Formula	Space group	Method	Computed band gap [eV]
Ni2V4P3	Amm2	HSE06	0.00
Zr2GaC	R-3m	LDA	0.00